First-principles data

When ordered ZnGa0.5Al4.5 (P4/mmm) is calculated with DFT (r2SCAN), the ratio of absorption cross-section to particle volume for a small sphere suspended in water at wavelengths of 400 to 700 nm is 3.0 μm²/μm³ and the ratio of absorption cross-section to particle volume for a small sphere suspended in water at wavelengths of 700 to 1350 nm is 1.1 μm²/μm³.
We ran r²SCAN+U on K2NiF4-type Sr2CoO4 and found that its logarithmic volume derivative of the magnetic moment is 0.18 and its bulk modulus (K) is 118 GPa.
When CrF3 (Pm-3m) is calculated with r²SCAN+U, the net spin moment is 0.00 μ_B/atom.
We ran r²SCAN shifted to the HSE06 gap on BaMnPuO6 (P-31c) and found that its ordinary refractive index at 589 nm is 2.35 and its real part of the refractive index for E ∥ c at 589 nm is 2.06.
We ran DFT (r2SCAN) on Mn3ZnC2 (P63/mmc) and found that its Re ε_r at 633 nm wavelength is -2.1 and its optical dielectric constant (imaginary part, 633 nm) is 23.
When Ca6In5Ge (Cmmm) is calculated with DFT (r2SCAN), the formation energy from the elements is -0.57 eV per atom.
When Y2CoPtO6 (P21/c) is calculated with r²SCAN+U, the zz component of the Y electric-field-gradient tensor in its principal axis system is -8.55 ×10²¹ V/m², the (V_xx − V_yy)/V_zz at the Y site is 0.42, the zz component of the Co electric-field-gradient tensor in its principal axis system is 9.52 ×10²¹ V/m², the (V_xx − V_yy)/V_zz at the Co site is 0.66, the modulus of the cobalt nuclear quadrupole coupling e²Qq/h is 96.7 MHz and the highest zero-field quadrupole resonance frequency of the Co nuclei is 19.8 MHz.
When Ni3Pd3Ge2Si (P-62m) is calculated with DFT (r2SCAN), the PDOS(E_F) of nickel 3d orbitals per eV per atom of Ni is 0.26, the PDOS(E_F) of palladium 4d orbitals per eV per atom of Pd is 0.14, the PDOS(E_F) of germanium 4s orbitals per eV per atom of Ge is 0.044, the PDOS(E_F) of germanium 4p orbitals per eV per atom of Ge is 0.27 and the PDOS(E_F) of silicon 3p orbitals per eV per atom of Si is 0.23.
We ran DFT (r2SCAN) on CrAl3 (I4/mmm) and found that its Re ε_r at 633 nm wavelength is 5.7 and its optical dielectric constant (imaginary part, 633 nm) is 29.
When BaCrF5 (C2/c) is calculated with r²SCAN+U, the ⟨V_Bader⟩(Ba) is 25.1 Å3, the ⟨V_Bader⟩(Cr) is 7.6 Å3 and the ⟨V_Bader⟩(F) is 16.6 Å3.
We ran DFT (r2SCAN) on WNi4Pd (F-43m) and found that its size of the spin moment per nickel atom with spin-orbit interaction included is 0.17 μB and its total spin magnetic moment with spin-orbit coupling is 0.57 μB per formula unit.
We ran r²SCAN+U on Fe2O(PO4) (C2/c) and found that its electron effective mass m* is 1.30 m₀.